Computed values

Calculations on the reaction O-H* + O-La(C5H5)2* → (O)2La(C5H5)* + CpH (later ligand exchange; following O-H* + LaCp3 → O-La(C5H5)2* + CpH; the grafted La is bonded to one O and two OH of the surface) on hydroxylated hexagonal La<sub>2</sub>O<sub>3</sub>(0001) (10.0 OH nm⁻²) (1.20 nm² surface cell) with r2SCAN+rVV10 yield a d_La-O (new bond, final state) of 2.30 Å.